Calculated properties

In4AlP5 [Imm2] was studied in PET-OMat-S (machine-learned potential), where its Debye temperature from elastic wave velocities equals 321.4 K. Within r²SCAN, Hf3Si3N8 [P-6, no. 174] (remark: without LO-TO splitting) is found to have a highest-frequency Γ mode without LO–TO splitting of 980 cm^-1. Co2Ir2NiCu3 [P1, no. 1] (+1.6% biaxial strain parallel to (001)) was studied in GGA-PBE, where its distance from Co to its farthest first-shell neighbor equals 2.770 Å and its εzz (z normal to the (001) plane) equals -1.087 %. Within rev-vdW-DF2, Sc3Zn [Pm-3m, no. 221] is found to have a calculated Eg of 0.00 eV.